| Formula | System | Functional | Remark | Coverage-induced change in adsorption energy from the clean surface (positive if weaker) [eV] |
|---|---|---|---|---|
| atomic I adsorbed on Si-terminated CoSi2(111) precovered with 0.7 iPr-dad per nm² | 1.49 nm² cell, iPr-dad: 1,4-diisopropyl-1,4-diazabutadiene | rev-vdW-DF2 | this method missed its lab check on clean surfaces; the clean surface's cell may differ in width | -0.08 |
| HCO(ad) on a Rh(211) slab preloaded with 1.7 C5H4Et groups per nm² | A = 1.78 nm² | optB88-vdW//rev-vdW-DF2 | the same calculation in rev-vdW-DF2 missed its lab check on clean surfaces; the clean surface's cell may differ in width | -0.15 |
| SiH3SiH2SiH2 adsorbed on Co/Si-terminated CoSi(100) precovered with 8.5 Cl per nm² | 1.17 nm² cell | RPBE//rev-vdW-DF2 | the same calculation in rev-vdW-DF2 missed its lab check on clean surfaces; the surface itself rearranges; the layer rearranges into a higher form than its reference, and a lower one may exist; an adsorbate has partly split; an adsorbed state may be short-lived; the clean surface was searched harder than the layer | 4.00 |
| AlCl3* on Al-terminated θ-CuAl2(001) with 2.2 dmap/nm² | 1.83 nm² cell, dmap: 1-dimethylamino-2-propoxide | RPBE//rev-vdW-DF2 | the same calculation in rev-vdW-DF2 missed its lab check on clean surfaces; the surface itself rearranges; the layer rearranges into a higher form than its reference, and a lower one may exist; the clean surface's cell may differ in width | 0.79 |
| HCHO adsorbed on Ru(0001) precovered with 1.3 dmbd per nm² | 1.59 nm² cell, dmbd: 2,3-dimethylbutadiene | r2SCAN+rVV10//rev-vdW-DF2 | the same calculation in rev-vdW-DF2 missed its lab check on clean surfaces; the clean surface's cell may differ in width | -0.08 |
| CH2OH* on (CH3)3CN-precovered Mo(110), 2.9 (CH3)3CN nm⁻² | A = 1.75 nm² | optB88-vdW//rev-vdW-DF2 | the same calculation in rev-vdW-DF2 missed its lab check on clean surfaces; the clean surface's cell may differ in width | 0.25 |
| SiH2CH3 adsorbed on Ni/Si-terminated NiSi(111) precovered with 1.9 (EtCp) per nm² | 1.54 nm² cell | rev-vdW-DF2 | this method missed its lab check on clean surfaces; the clean surface's cell may differ in width | 0.02 |
| SiH2I2 adsorbed on Si-terminated C54-TiSi2(111) precovered with 8.8 Br per nm² | 1.36 nm² cell | r2SCAN+rVV10//rev-vdW-DF2 | the same calculation in rev-vdW-DF2 missed its lab check on clean surfaces; the surface itself rearranges; the layer rearranges into a lower form than its reference; a pose with a barely broken bond is lower; an adsorbed state may be short-lived; it may split as it lands; the layer has a lower arrangement that the search missed; the search may have missed a lower arrangement of the layer; may include a further rebuilding of the surface; the layer is metastable; it binds differently on the clean surface | 0.07 |